DFT results

Formula	Symmetry	System	Theory	Remark	Result	observed
Si5C3	-	2D slab	GGA-PBE	-	calculated bandgap energy 1.25 eV	-
α-FeNaO2	R-3m	P at the O position (P(O)), 1 in every 14 substituted	GGA-PBE	not the ground state	maximum site-projected spin moment 3.731 Bohr magnetons	-
HgTi2C2	P4mm	neutral interstitial C (C(i)), pure-element reservoirs, 40-atom supercell	GGA-PBE	-	formation energy 1.89 eV	-
Al2AgCo	P4/mmm	(110) surface, t_film = 4.1 Å	GGA-PBE	-	work function φ 4.46 eV	-
ZnTe	-	(110) surface, t_film = 6.6 Å	GGA-PBE	-	electron affinity (EA) 3.57 eV	ZnTe (F-43m): electron affinity 3.5 eV (approximate value)
1T-HfS2	-	2D slab, thickness of 2 layers	r²SCAN+rVV10	-	electron affinity (EA) 5.14 eV	-
AlGaN2	R3m	(11-20) surface, t_film = 4.7 Å	GGA-PBEsol	-	IP 5.41 eV	-
Ba2NaAgCu2O4	P-1	neutral Ba vacancy, 30-atom cell, from the pure elements	SevenNet-0 (machine-learned potential)	-	formation energy 4.25 eV	-